Relaxed structures from a DFT study of Y at the Σ13 (320)[001] symmetric tilt grain boundary in fcc Cu

They can include metastable forms and reference structures, such as a clean host or a free molecule. Learned potentials proposed many of the starting structures, and made any amorphous part.

A periodic cell (Cu149Y), relaxed in r2SCAN with the first 24 atoms held:
150
Lattice="5.3635 6.4461 0 -5.3635 6.4461 0 0 0 25.2424" pbc="T T T"
Cu -1.787 2.502 0
Cu 1.788 2.502 0
Cu -3.575 6.273 0
Cu 0 6.273 0
Cu 3.576 6.273 0
Cu 0 8.948 0
Cu -1.787 4.928 1.133
Cu 1.788 4.928 1.133
Cu 0 11.374 1.133
Cu 0 1.008 1.271
Cu -1.787 7.453 1.271
Cu 1.788 7.454 1.271
Cu 0 3.432 1.736
Cu -1.787 9.878 1.736
Cu 1.788 9.878 1.736
Cu 0 3.432 23.506
Cu -1.787 9.878 23.506
Cu 1.788 9.878 23.506
Cu 0 1.008 23.971
Cu -1.787 7.453 23.971
Cu 1.788 7.454 23.971
Cu -1.787 4.928 24.109
Cu 1.788 4.928 24.109
Cu 0 11.374 24.109
Cu -3.576 5.95 2.434
Cu 0.002 5.951 2.44
Cu 3.574 5.95 2.44
Cu -3.576 8.445 2.701
Cu -0.001 8.447 2.7
Cu 3.576 8.446 2.702
Cu -1.783 4.419 3.42
Cu 1.789 4.418 3.423
Cu -0.003 10.864 3.42
Cu -0.001 0.499 3.794
Cu -1.786 6.946 3.793
Cu 1.788 6.948 3.797
Cu 0.004 2.946 4.261
Cu -1.792 9.392 4.261
Cu 1.788 9.394 4.259
Cu -3.575 5.429 4.842
Cu 0.009 5.427 4.857
Cu 3.57 5.427 4.856
Cu -3.576 7.917 5.234
Cu -0.003 7.923 5.231
Cu 3.578 7.922 5.231
Cu -1.779 3.929 5.811
Cu 1.788 3.929 5.83
Cu -0.007 10.376 5.812
Cu -1.78 6.412 6.267
Cu 1.789 6.422 6.28
Cu -0.007 12.858 6.269
Cu 0.009 2.45 6.728
Cu -1.796 8.896 6.728
Cu 1.788 8.902 6.721
Cu -3.575 4.913 7.277
Cu 0.015 4.917 7.317
Cu 3.564 4.917 7.317
Cu -3.575 7.384 7.693
Cu 0 7.408 7.698
Cu 3.576 7.408 7.699
Cu -1.767 3.446 8.24
Cu -0.019 9.892 8.241
Cu 1.79 3.432 8.301
Cu -1.786 5.888 8.745
Cu 0.001 12.335 8.747
Cu 1.789 5.888 8.775
Cu 0.031 1.946 9.137
Cu -1.817 8.392 9.138
Cu 1.789 8.428 9.135
Cu -3.575 4.422 9.761
Cu 0.029 4.39 9.849
Cu 3.549 4.389 9.851
Cu 0.001 6.885 10.114
Cu 3.576 6.885 10.115
Cu -3.574 6.883 10.167
Cu -1.762 2.939 10.66
Cu -0.023 9.385 10.663
Cu 1.788 2.929 10.879
Cu -1.728 5.449 11.266
Cu -0.057 11.895 11.268
Cu 1.789 5.319 11.351
Cu 1.788 7.788 11.434
Cu -0.048 1.498 11.48
Cu -1.738 7.945 11.48
Cu -0.099 3.88 12.622
Cu 0.015 6.549 12.622
Cu 3.562 6.55 12.622
Cu -3.574 6.725 12.622
Cu -1.688 10.327 12.622
Y 1.791 10.287 12.622
Cu -0.047 1.498 13.764
Cu 1.787 7.789 13.81
Cu -1.738 7.945 13.764
Cu 1.788 5.32 13.893
Cu -1.728 5.449 13.977
Cu -0.057 11.895 13.977
Cu 1.789 2.929 14.366
Cu -1.762 2.939 14.583
Cu -0.023 9.385 14.581
Cu -3.574 6.883 15.077
Cu 0.001 6.885 15.129
Cu 3.576 6.885 15.128
Cu 0.029 4.389 15.393
Cu 3.549 4.39 15.392
Cu -3.575 4.422 15.483
Cu 0.031 1.946 16.106
Cu -1.817 8.392 16.106
Cu 1.789 8.427 16.109
Cu -1.787 5.888 16.497
Cu 1.788 5.888 16.468
Cu 0 12.335 16.497
Cu 1.789 3.431 16.942
Cu -1.767 3.446 17.003
Cu -0.02 9.892 17.003
Cu 0.001 7.407 17.545
Cu 3.577 7.407 17.544
Cu -3.575 7.385 17.55
Cu 0.014 4.917 17.926
Cu 3.562 4.917 17.926
Cu -3.575 4.914 17.966
Cu 0.01 2.45 18.516
Cu -1.796 8.896 18.515
Cu 1.789 8.902 18.522
Cu -1.78 6.412 18.975
Cu 1.789 6.422 18.963
Cu -0.007 12.858 18.974
Cu -1.779 3.929 19.431
Cu 1.788 3.928 19.413
Cu -0.008 10.376 19.432
Cu -3.575 7.918 20.01
Cu -0.002 7.923 20.012
Cu 3.58 7.922 20.012
Cu -3.576 5.43 20.4
Cu 0.007 5.427 20.386
Cu 3.569 5.427 20.386
Cu 0.004 2.946 20.982
Cu -1.791 9.392 20.982
Cu 1.789 9.394 20.984
Cu 0 0.499 21.449
Cu -1.787 6.947 21.449
Cu 1.788 6.949 21.445
Cu -1.784 4.42 21.822
Cu 1.788 4.419 21.819
Cu -0.003 10.865 21.822
Cu -3.575 8.446 22.541
Cu 0 8.447 22.543
Cu 3.577 8.446 22.541
Cu -3.575 5.95 22.808
Cu 0.001 5.951 22.802
Cu 3.574 5.951 22.803

A periodic cell (Cu149Y), relaxed in r2SCAN with the first 24 atoms held:
150
Lattice="5.3635 6.4461 0 -5.3635 6.4461 0 0 0 25.2424" pbc="T T T"
Cu -1.787 2.502 0
Cu 1.788 2.502 0
Cu -3.575 6.273 0
Cu 0 6.273 0
Cu 3.576 6.273 0
Cu 0 8.948 0
Cu -1.787 4.928 1.133
Cu 1.788 4.928 1.133
Cu 0 11.374 1.133
Cu 0 1.008 1.271
Cu -1.787 7.453 1.271
Cu 1.788 7.454 1.271
Cu 0 3.432 1.736
Cu -1.787 9.878 1.736
Cu 1.788 9.878 1.736
Cu 0 3.432 23.506
Cu -1.787 9.878 23.506
Cu 1.788 9.878 23.506
Cu 0 1.008 23.971
Cu -1.787 7.453 23.971
Cu 1.788 7.454 23.971
Cu -1.787 4.928 24.109
Cu 1.788 4.928 24.109
Cu 0 11.374 24.109
Cu -3.576 5.921 2.431
Cu 0.009 5.915 2.447
Cu 3.569 5.916 2.446
Cu -3.576 8.409 2.69
Cu -0.002 8.406 2.692
Cu 3.578 8.405 2.692
Cu -1.775 4.358 3.408
Cu 1.789 4.361 3.426
Cu -0.012 10.805 3.408
Cu -0.005 0.419 3.783
Cu -1.783 6.866 3.781
Cu 1.789 6.871 3.81
Cu 0.01 2.862 4.245
Cu -1.798 9.308 4.245
Cu 1.788 9.309 4.232
Cu -3.575 5.309 4.82
Cu 0.014 5.324 4.873
Cu 3.564 5.325 4.872
Cu -3.575 7.787 5.192
Cu -0.008 7.804 5.208
Cu 3.585 7.804 5.209
Cu -1.767 3.804 5.782
Cu 1.789 3.801 5.843
Cu -0.019 10.249 5.781
Cu -1.808 6.249 6.248
Cu 1.788 6.256 6.317
Cu 0.02 12.696 6.25
Cu 1.788 8.757 6.649
Cu 0.042 2.285 6.674
Cu -1.829 8.731 6.674
Cu -3.576 4.731 7.283
Cu 0.003 4.718 7.363
Cu 3.574 4.718 7.364
Cu -0.05 7.196 7.63
Cu 3.625 7.197 7.631
Cu -3.576 7.204 7.679
Cu -1.761 3.204 8.17
Cu -0.026 9.65 8.171
Cu 1.788 3.228 8.358
Cu 1.788 5.576 8.838
Cu -1.789 5.714 8.767
Cu 0.002 12.161 8.769
Cu 1.787 7.998 8.919
Cu -0.017 1.787 9.064
Cu -1.771 8.232 9.063
Cu -0.198 4.121 10.032
Cu -1.59 10.568 10.031
Cu -0.008 6.715 10.108
Cu 3.582 6.716 10.108
Cu -3.575 6.869 10.141
Y 1.789 10.428 10.148
Cu 1.788 2.962 10.946
Cu 1.787 5.379 11.343
Cu 1.787 7.855 11.293
Cu -0.055 1.505 11.361
Cu -1.732 7.955 11.36
Cu -1.694 5.468 11.514
Cu -0.094 11.912 11.514
Cu -1.792 2.918 12.103
Cu 0.005 9.364 12.103
Cu -3.574 6.811 12.603
Cu 0.056 6.793 12.632
Cu 3.52 6.792 12.632
Cu 0.156 4.178 12.785
Cu 3.418 4.177 12.784
Cu -3.575 4.342 13.022
Cu 1.789 8.303 13.636
Cu -0.017 1.767 13.677
Cu -1.77 8.214 13.677
Cu -1.736 5.704 13.998
Cu 1.788 5.689 13.973
Cu -0.052 12.151 13.998
Cu 1.788 3.198 14.457
Cu -1.761 3.269 14.536
Cu -0.024 9.716 14.537
Cu -3.575 7.151 15.055
Cu 0.032 7.183 15.067
Cu 3.546 7.183 15.067
Cu 0.036 4.671 15.434
Cu 3.54 4.67 15.433
Cu -3.575 4.69 15.498
Cu 0.006 2.192 16.052
Cu -1.793 8.638 16.052
Cu 1.789 8.663 16.051
Cu -1.766 6.132 16.482
Cu 1.789 6.144 16.491
Cu -0.021 12.578 16.482
Cu 1.788 3.646 16.958
Cu -1.774 3.656 16.978
Cu -0.013 10.101 16.978
Cu -3.576 7.597 17.512
Cu 0.002 7.614 17.522
Cu 3.575 7.614 17.521
Cu -3.576 5.11 17.946
Cu 0.011 5.106 17.933
Cu 3.565 5.106 17.933
Cu 0.006 2.618 18.496
Cu -1.794 9.064 18.496
Cu 1.789 9.072 18.499
Cu -0.003 0.129 18.961
Cu -1.785 6.576 18.962
Cu 1.788 6.582 18.966
Cu -1.782 4.073 19.416
Cu 1.788 4.069 19.413
Cu -0.005 10.52 19.416
Cu -3.576 8.04 19.996
Cu -0.002 8.046 20.001
Cu 3.578 8.046 19.999
Cu -3.576 5.541 20.391
Cu 0.002 5.543 20.386
Cu 3.573 5.544 20.386
Cu 0.001 3.037 20.972
Cu -1.789 9.483 20.972
Cu 1.788 9.486 20.972
Cu 0 0.578 21.446
Cu -1.789 7.024 21.446
Cu 1.788 7.028 21.448
Cu -1.786 4.484 21.814
Cu 1.788 4.485 21.813
Cu -0.003 10.931 21.814
Cu -3.575 8.488 22.536
Cu 0 8.488 22.536
Cu 3.576 8.488 22.535
Cu -3.575 5.982 22.808
Cu 0 5.983 22.806
Cu 3.575 5.984 22.807

A periodic cell (Cu149Y), relaxed in r2SCAN with the first 24 atoms held:
150
Lattice="5.3635 6.4461 0 -5.3635 6.4461 0 0 0 25.2424" pbc="T T T"
Cu -1.787 2.502 0
Cu 1.788 2.502 0
Cu -3.575 6.273 0
Cu 0 6.273 0
Cu 3.576 6.273 0
Cu 0 8.948 0
Cu -1.787 4.928 1.133
Cu 1.788 4.928 1.133
Cu 0 11.374 1.133
Cu 0 1.008 1.271
Cu -1.787 7.453 1.271
Cu 1.788 7.454 1.271
Cu 0 3.432 1.736
Cu -1.787 9.878 1.736
Cu 1.788 9.878 1.736
Cu 0 3.432 23.506
Cu -1.787 9.878 23.506
Cu 1.788 9.878 23.506
Cu 0 1.008 23.971
Cu -1.787 7.453 23.971
Cu 1.788 7.454 23.971
Cu -1.787 4.928 24.109
Cu 1.788 4.928 24.109
Cu 0 11.374 24.109
Cu -3.572 5.939 2.443
Cu 0.001 5.936 2.448
Cu 3.573 5.939 2.444
Cu -3.573 8.434 2.703
Cu 0 8.433 2.709
Cu 3.573 8.434 2.703
Cu -1.782 4.395 3.431
Cu 1.784 4.395 3.431
Cu 0 10.85 3.425
Cu 0 0.478 3.796
Cu -1.782 6.922 3.804
Cu 1.783 6.921 3.805
Cu 0 2.916 4.266
Cu -1.785 9.368 4.271
Cu 1.785 9.367 4.271
Cu -3.562 5.392 4.859
Cu 0.002 5.386 4.88
Cu 3.564 5.393 4.86
Cu -3.568 7.887 5.228
Cu 3.569 7.886 5.229
Cu 0 7.882 5.25
Cu -1.777 3.884 5.848
Cu 1.78 3.884 5.848
Cu 0 10.336 5.827
Cu 0.001 12.812 6.249
Cu -1.773 6.365 6.293
Cu 1.775 6.365 6.295
Cu 0.001 2.409 6.728
Cu -1.787 8.852 6.742
Cu 1.788 8.852 6.742
Cu -3.564 4.85 7.305
Cu 3.566 4.851 7.307
Cu 0.001 4.845 7.391
Cu -3.579 7.345 7.669
Cu 0 7.348 7.726
Cu 3.579 7.345 7.669
Cu -1.797 3.374 8.34
Cu 1.8 3.374 8.342
Cu 0.001 9.808 8.306
Cu 0.002 12.241 8.698
Cu -1.81 5.829 8.784
Cu 1.81 5.83 8.788
Cu 0.001 1.887 9.102
Cu -1.787 8.331 9.161
Cu 1.79 8.331 9.161
Cu -3.584 4.388 9.816
Cu 3.587 4.389 9.818
Cu -0.001 4.165 9.979
Cu -0.001 6.65 10.113
Cu -3.681 6.842 10.083
Cu 3.685 6.843 10.083
Cu -1.992 2.837 10.946
Cu 1.991 2.837 10.941
Cu 0.002 11.991 11.315
Cu -1.796 5.164 11.383
Cu 1.794 5.161 11.383
Cu -1.878 7.476 11.383
Cu 1.877 7.472 11.381
Y 0.002 9.297 11.39
Cu 0 1.63 11.464
Cu 0 6.516 12.604
Cu -3.637 6.606 12.65
Cu 3.637 6.602 12.648
Cu -0.002 3.9 12.708
Cu -1.943 10.543 12.896
Cu 1.941 10.546 12.897
Cu -1.802 8.091 13.628
Cu 1.805 8.092 13.626
Cu -0.001 1.538 13.758
Cu 0 11.901 13.943
Cu -1.751 5.559 13.971
Cu 1.751 5.559 13.97
Cu -1.749 3.07 14.441
Cu 1.75 3.068 14.441
Cu 0.001 9.523 14.439
Cu 0.001 7.05 15.039
Cu -3.558 7.006 15.08
Cu 3.558 7.005 15.08
Cu -3.555 4.517 15.418
Cu 0 4.526 15.398
Cu 3.554 4.517 15.417
Cu -1.793 8.519 16.026
Cu 1.794 8.519 16.026
Cu 0 2.063 16.074
Cu -1.769 6.005 16.469
Cu 1.771 6.004 16.469
Cu 0 12.44 16.459
Cu -1.782 3.533 16.943
Cu 1.782 3.532 16.943
Cu 0 9.981 16.941
Cu -3.568 7.494 17.513
Cu 0.001 7.501 17.497
Cu 3.568 7.494 17.513
Cu -3.571 5.001 17.911
Cu 0 4.998 17.921
Cu 3.57 5.001 17.91
Cu 0 2.526 18.495
Cu -1.785 8.975 18.477
Cu 1.786 8.975 18.477
Cu 0 0.043 18.942
Cu -1.784 6.49 18.952
Cu 1.784 6.49 18.951
Cu -1.789 3.99 19.402
Cu 1.789 3.99 19.401
Cu 0 10.442 19.399
Cu -3.573 7.977 19.99
Cu 0.001 7.977 19.985
Cu 3.574 7.976 19.989
Cu -3.577 5.48 20.372
Cu 0 5.477 20.377
Cu 3.576 5.479 20.372
Cu 0 2.988 20.969
Cu -1.785 9.434 20.962
Cu 1.786 9.434 20.961
Cu 0 0.536 21.434
Cu -1.788 6.983 21.438
Cu 1.787 6.982 21.437
Cu -1.791 4.449 21.809
Cu 1.79 4.449 21.809
Cu 0 10.895 21.81
Cu -3.574 8.465 22.53
Cu 0.001 8.464 22.529
Cu 3.575 8.465 22.529
Cu -3.577 5.964 22.798
Cu 0 5.964 22.8
Cu 3.576 5.964 22.798

A periodic cell (Cu150Y), relaxed in r2SCAN with the first 24 atoms held:
151
Lattice="5.3635 6.4461 0 -5.3635 6.4461 0 0 0 25.2424" pbc="T T T"
Cu -1.787 2.502 0
Cu 1.788 2.502 0
Cu -3.575 6.273 0
Cu 0 6.273 0
Cu 3.576 6.273 0
Cu 0 8.948 0
Cu -1.787 4.928 1.133
Cu 1.788 4.928 1.133
Cu 0 11.374 1.133
Cu 0 1.008 1.271
Cu -1.787 7.453 1.271
Cu 1.788 7.454 1.271
Cu 0 3.432 1.736
Cu -1.787 9.878 1.736
Cu 1.788 9.878 1.736
Cu 0 3.432 23.506
Cu -1.787 9.878 23.506
Cu 1.788 9.878 23.506
Cu 0 1.008 23.971
Cu -1.787 7.453 23.971
Cu 1.788 7.454 23.971
Cu -1.787 4.928 24.109
Cu 1.788 4.928 24.109
Cu 0 11.374 24.109
Cu -3.579 5.949 2.429
Cu 0.003 5.949 2.429
Cu 3.576 5.951 2.428
Cu -3.575 8.444 2.684
Cu -0.001 8.444 2.684
Cu 3.575 8.445 2.688
Cu -1.789 4.417 3.402
Cu 1.791 4.415 3.409
Cu -0.005 10.862 3.409
Cu -0.002 0.499 3.777
Cu -1.788 6.939 3.77
Cu 1.789 6.945 3.777
Cu 0.004 2.943 4.232
Cu -1.789 9.385 4.237
Cu 1.782 9.389 4.231
Cu -3.584 5.42 4.831
Cu 0.009 5.42 4.83
Cu 3.576 5.427 4.829
Cu -3.572 7.911 5.199
Cu -0.005 7.911 5.198
Cu 3.576 7.92 5.207
Cu -1.787 3.927 5.763
Cu 1.801 3.921 5.791
Cu -0.014 10.367 5.792
Cu -1.788 6.399 6.227
Cu 1.795 6.412 6.243
Cu -0.008 12.858 6.243
Cu 0.016 2.446 6.672
Cu -1.789 8.881 6.693
Cu 1.77 8.893 6.673
Cu -3.601 4.9 7.27
Cu 0.025 4.9 7.268
Cu 3.575 4.913 7.271
Cu -3.573 7.38 7.651
Cu -0.005 7.38 7.651
Cu 3.575 7.409 7.668
Cu -1.789 3.442 8.133
Cu 1.817 3.422 8.231
Cu -0.031 9.867 8.234
Cu -1.788 5.865 8.669
Cu 1.807 5.888 8.715
Cu -0.02 12.333 8.716
Cu 0.029 1.95 9.068
Cu -1.788 8.362 9.104
Cu 1.758 8.396 9.068
Cu 0.081 4.391 9.771
Cu 3.575 4.406 9.784
Cu 1.704 10.834 9.774
Cu -3.597 6.864 10.084
Cu 0.019 6.867 10.086
Cu 3.576 6.885 10.11
Cu -1.786 2.987 10.43
Cu 1.882 2.912 10.709
Cu -0.098 9.357 10.718
Cu -1.789 5.358 11.089
Cu 1.835 5.402 11.27
Cu -0.053 11.844 11.271
Cu -0.017 1.509 11.405
Cu 1.809 7.961 11.405
Cu -1.793 7.815 11.453
Cu 0.369 3.789 12.435
Cu 1.433 10.246 12.432
Cu -3.666 6.657 12.537
Cu 0.091 6.679 12.537
Cu 3.575 6.494 12.62
Cu -1.797 10.326 12.589
Cu -1.784 2.581 12.655
Cu -1.792 7.98 13.736
Cu -0.009 1.438 13.796
Y -1.776 5.149 13.79
Cu 1.803 7.889 13.797
Cu 1.727 5.343 13.91
Cu 0.054 11.784 13.91
Cu 1.768 2.928 14.444
Cu 0.018 9.373 14.435
Cu -1.785 2.699 14.957
Cu 3.577 6.724 15.102
Cu -3.591 6.851 15.113
Cu 0.019 6.857 15.114
Cu 3.576 4.306 15.367
Cu 0.086 4.298 15.609
Cu 1.703 10.741 15.596
Cu -1.787 8.309 16.087
Cu 0.076 1.87 16.192
Cu 1.716 8.317 16.192
Cu 1.797 5.826 16.506
Cu -0.006 12.27 16.505
Cu -1.786 5.816 16.573
Cu 1.866 3.355 17.018
Cu -0.075 9.8 17.014
Cu -1.787 3.414 17.155
Cu 3.577 7.362 17.539
Cu -3.545 7.323 17.585
Cu -0.029 7.324 17.585
Cu 3.576 4.875 17.945
Cu -3.612 4.865 18.011
Cu 0.038 4.866 18.016
Cu 0.028 2.407 18.568
Cu -1.787 8.823 18.557
Cu 1.763 8.852 18.568
Cu -1.787 6.354 19.04
Cu 1.801 6.385 18.987
Cu -0.011 12.831 18.986
Cu -0.025 10.335 19.449
Cu -1.787 3.894 19.5
Cu 1.814 3.889 19.451
Cu -3.573 7.876 20.045
Cu -0.001 7.875 20.045
Cu 3.577 7.895 20.021
Cu -3.593 5.396 20.425
Cu 0.018 5.396 20.426
Cu 3.577 5.405 20.404
Cu 0.011 2.923 21.01
Cu -1.787 9.361 21.003
Cu 1.779 9.369 21.009
Cu -0.007 0.48 21.461
Cu -1.788 6.922 21.481
Cu 1.797 6.927 21.461
Cu -1.787 4.404 21.847
Cu 1.8 4.4 21.835
Cu -0.011 10.847 21.835
Cu 3.576 8.437 22.55
Cu -3.576 8.434 22.558
Cu 0.001 8.435 22.557
Cu -3.582 5.943 22.817
Cu 0.007 5.943 22.817
Cu 3.576 5.944 22.815

A periodic cell (Cu149Y), relaxed in r2SCAN with the first 24 atoms held:
150
Lattice="5.3635 6.4461 0 -5.3635 6.4461 0 0 0 25.2424" pbc="T T T"
Cu -1.787 2.502 0
Cu 1.788 2.502 0
Cu -3.575 6.273 0
Cu 0 6.273 0
Cu 3.576 6.273 0
Cu 0 8.948 0
Cu -1.787 4.928 1.133
Cu 1.788 4.928 1.133
Cu 0 11.374 1.133
Cu 0 1.008 1.271
Cu -1.787 7.453 1.271
Cu 1.788 7.454 1.271
Cu 0 3.432 1.736
Cu -1.787 9.878 1.736
Cu 1.788 9.878 1.736
Cu 0 3.432 23.506
Cu -1.787 9.878 23.506
Cu 1.788 9.878 23.506
Cu 0 1.008 23.971
Cu -1.787 7.453 23.971
Cu 1.788 7.454 23.971
Cu -1.787 4.928 24.109
Cu 1.788 4.928 24.109
Cu 0 11.374 24.109
Cu -3.572 5.941 2.435
Cu 0.001 5.941 2.437
Cu 3.572 5.94 2.436
Cu -3.575 8.434 2.696
Cu 0 8.435 2.701
Cu 3.575 8.433 2.697
Cu -1.781 4.4 3.418
Cu 1.782 4.401 3.418
Cu 0.001 10.846 3.413
Cu 0 0.477 3.78
Cu -1.782 6.924 3.793
Cu 1.784 6.924 3.793
Cu 0 2.918 4.256
Cu -1.794 9.368 4.251
Cu 1.794 9.367 4.25
Cu -3.566 5.395 4.841
Cu 3.569 5.395 4.842
Cu 0.001 5.401 4.855
Cu -3.575 7.878 5.22
Cu 0 7.891 5.234
Cu 3.575 7.878 5.221
Cu -1.774 3.889 5.813
Cu 1.776 3.889 5.813
Cu 0 10.334 5.793
Cu 0 12.808 6.244
Cu -1.782 6.379 6.273
Cu 1.784 6.379 6.274
Cu 0.001 2.383 6.708
Cu -1.801 8.851 6.708
Cu 1.802 8.852 6.708
Cu -3.555 4.864 7.274
Cu 0.002 4.867 7.316
Cu 3.556 4.863 7.276
Cu -3.594 7.332 7.693
Cu 0 7.349 7.71
Cu 3.593 7.332 7.694
Cu 0.001 9.847 8.194
Cu -1.734 3.359 8.25
Cu 1.736 3.359 8.253
Cu 0 12.269 8.734
Cu -1.786 5.824 8.756
Cu 1.788 5.823 8.758
Cu -1.824 8.326 9.098
Cu 1.826 8.326 9.099
Cu 0 1.879 9.162
Cu -3.505 4.301 9.715
Cu 3.507 4.299 9.723
Cu 0 4.32 9.884
Cu 0.001 6.745 10.149
Cu -3.555 6.862 10.161
Cu 3.556 6.857 10.163
Cu 0.001 9.166 10.488
Cu -1.797 2.93 10.812
Cu 1.796 2.93 10.819
Cu -1.845 5.376 11.348
Cu 1.841 5.374 11.348
Cu -0.003 1.521 11.498
Cu -1.74 7.937 11.479
Cu 1.743 7.933 11.48
Y 0.009 11.564 11.576
Cu -0.005 3.928 12.641
Cu 0 6.568 12.621
Cu -3.496 6.779 12.709
Cu 3.497 6.76 12.71
Cu -2.15 10.207 12.74
Cu 2.163 10.196 12.74
Cu -0.003 1.543 13.781
Cu -1.707 8.006 13.797
Cu 1.711 8 13.798
Cu -1.767 5.45 13.94
Cu 1.763 5.447 13.942
Cu -0.001 12.037 14.193
Cu 0.004 9.595 14.331
Cu -1.752 2.981 14.528
Cu 1.751 2.98 14.52
Cu 0 6.931 15.114
Cu -3.534 6.972 15.149
Cu 3.533 6.97 15.15
Cu -0.001 4.446 15.411
Cu -3.548 4.462 15.404
Cu 3.549 4.459 15.401
Cu 0 2 16.129
Cu -1.76 8.473 16.109
Cu 1.761 8.473 16.11
Cu -1.773 5.936 16.496
Cu 1.773 5.935 16.496
Cu 0 12.419 16.585
Cu 0 9.953 16.936
Cu -1.789 3.482 16.978
Cu 1.789 3.482 16.974
Cu 0 7.454 17.55
Cu -3.557 7.453 17.57
Cu 3.556 7.454 17.57
Cu 0 4.949 17.937
Cu -3.567 4.955 17.933
Cu 3.565 4.956 17.931
Cu 0 2.49 18.529
Cu -1.779 8.944 18.521
Cu 1.779 8.944 18.522
Cu 0 0.017 19.005
Cu -1.779 6.451 18.978
Cu 1.778 6.451 18.977
Cu -1.788 3.96 19.425
Cu 1.788 3.96 19.423
Cu 0 10.415 19.412
Cu -3.569 7.953 20.024
Cu 0.001 7.952 20.016
Cu 3.57 7.952 20.023
Cu 0 5.45 20.393
Cu -3.572 5.454 20.388
Cu 3.572 5.454 20.388
Cu 0 2.968 20.988
Cu -1.784 9.416 20.986
Cu 1.784 9.416 20.986
Cu 0 0.522 21.462
Cu -1.785 6.965 21.453
Cu 1.784 6.965 21.453
Cu -1.79 4.433 21.82
Cu 1.789 4.433 21.82
Cu 0 10.884 21.816
Cu -3.574 8.456 22.547
Cu 0 8.457 22.545
Cu 3.574 8.456 22.546
Cu -3.575 5.957 22.805
Cu 0 5.956 22.806
Cu 3.574 5.957 22.804

A periodic cell (Cu150Y), relaxed in r2SCAN with the first 24 atoms held:
151
Lattice="5.3635 6.4461 0 -5.3635 6.4461 0 0 0 25.2424" pbc="T T T"
Cu -1.787 2.502 0
Cu 1.788 2.502 0
Cu -3.575 6.273 0
Cu 0 6.273 0
Cu 3.576 6.273 0
Cu 0 8.948 0
Cu -1.787 4.928 1.133
Cu 1.788 4.928 1.133
Cu 0 11.374 1.133
Cu 0 1.008 1.271
Cu -1.787 7.453 1.271
Cu 1.788 7.454 1.271
Cu 0 3.432 1.736
Cu -1.787 9.878 1.736
Cu 1.788 9.878 1.736
Cu 0 3.432 23.506
Cu -1.787 9.878 23.506
Cu 1.788 9.878 23.506
Cu 0 1.008 23.971
Cu -1.787 7.453 23.971
Cu 1.788 7.454 23.971
Cu -1.787 4.928 24.109
Cu 1.788 4.928 24.109
Cu 0 11.374 24.109
Cu 0.005 5.949 2.424
Cu 3.57 5.946 2.423
Cu -3.574 5.951 2.412
Cu -3.577 8.435 2.686
Cu 0.003 8.439 2.692
Cu 3.575 8.438 2.69
Cu -1.774 4.405 3.401
Cu 1.785 4.401 3.399
Cu -0.008 10.848 3.391
Cu -0.008 0.479 3.769
Cu -1.782 6.933 3.769
Cu 1.791 6.938 3.78
Cu 0.004 2.92 4.24
Cu -1.799 9.364 4.235
Cu 1.796 9.376 4.244
Cu -3.571 5.41 4.775
Cu 0.017 5.416 4.819
Cu 3.557 5.403 4.816
Cu -3.588 7.875 5.207
Cu 0.006 7.898 5.22
Cu 3.585 7.892 5.219
Cu -0.021 10.339 5.736
Cu -1.753 3.898 5.771
Cu 1.777 3.892 5.774
Cu -1.775 6.391 6.22
Cu -0.022 12.81 6.225
Cu 1.799 6.404 6.254
Cu 0.016 2.394 6.71
Cu -1.828 8.838 6.682
Cu 1.815 8.866 6.702
Cu -3.57 4.885 7.123
Cu 0.031 4.903 7.239
Cu 3.536 4.868 7.25
Cu -3.611 7.303 7.681
Cu 0.011 7.385 7.695
Cu 3.607 7.351 7.704
Cu -0.047 9.831 8.084
Cu -1.712 3.381 8.19
Cu 1.767 3.377 8.208
Cu -1.776 5.863 8.66
Cu 1.819 5.88 8.736
Cu -0.051 12.249 8.699
Cu -1.898 8.31 9.097
Cu 1.885 8.363 9.127
Cu 0.054 1.822 9.19
Cu -3.578 4.404 9.409
Cu 0.04 4.349 9.669
Cu 3.499 4.33 9.775
Cu -0.007 6.83 10.104
Cu -3.673 6.734 10.223
Cu 3.682 6.785 10.23
Cu -0.053 9.254 10.344
Cu -1.539 2.814 10.68
Cu 1.684 2.872 10.713
Cu -1.655 5.286 11.117
Cu 1.653 5.29 11.23
Cu -0.087 11.594 11.322
Cu 1.855 7.764 11.449
Cu -1.898 7.818 11.454
Cu 1.865 10.161 11.53
Y 0.102 1.397 12.621
Cu -0.026 4.103 12.625
Cu -3.362 5.951 12.62
Cu 3.385 6.118 12.621
Cu -0.046 6.576 12.622
Cu -0.051 9.06 12.623
Cu -2.266 10.11 12.62
Cu 1.864 10.167 13.717
Cu -1.898 7.82 13.791
Cu 1.857 7.769 13.791
Cu -0.089 11.597 13.922
Cu 1.655 5.294 14.015
Cu -1.657 5.29 14.128
Cu 1.684 2.874 14.529
Cu -1.539 2.817 14.56
Cu -0.051 9.257 14.901
Cu -3.673 6.736 15.018
Cu 3.681 6.787 15.012
Cu -0.006 6.833 15.138
Cu 3.498 4.331 15.469
Cu 0.039 4.352 15.574
Cu -3.577 4.407 15.837
Cu 0.052 1.823 16.052
Cu -1.898 8.312 16.146
Cu 1.887 8.365 16.114
Cu 1.818 5.882 16.507
Cu -0.053 12.25 16.542
Cu -1.775 5.866 16.583
Cu 1.765 3.379 17.034
Cu -1.711 3.382 17.052
Cu -0.047 9.833 17.16
Cu 0.012 7.386 17.547
Cu 3.607 7.352 17.539
Cu -3.612 7.304 17.561
Cu 0.03 4.905 18.004
Cu 3.535 4.869 17.992
Cu -3.571 4.886 18.121
Cu 0.016 2.394 18.533
Cu 1.815 8.867 18.541
Cu -1.828 8.839 18.561
Cu -1.775 6.393 19.022
Cu 1.798 6.404 18.99
Cu -0.022 12.81 19.018
Cu -1.754 3.898 19.471
Cu 1.776 3.892 19.468
Cu -0.022 10.34 19.507
Cu -3.589 7.876 20.035
Cu 0.006 7.899 20.023
Cu 3.584 7.892 20.025
Cu 0.016 5.417 20.424
Cu 3.556 5.404 20.426
Cu -3.571 5.412 20.468
Cu 0.004 2.92 21.002
Cu -1.799 9.364 21.008
Cu 1.796 9.377 20.998
Cu -0.008 0.48 21.473
Cu -1.782 6.934 21.473
Cu 1.791 6.938 21.463
Cu -1.775 4.405 21.841
Cu 1.783 4.402 21.843
Cu -0.008 10.849 21.852
Cu -3.578 8.436 22.556
Cu 0.002 8.439 22.55
Cu 3.575 8.439 22.552
Cu 0.005 5.949 22.818
Cu 3.569 5.947 22.819
Cu -3.575 5.951 22.831
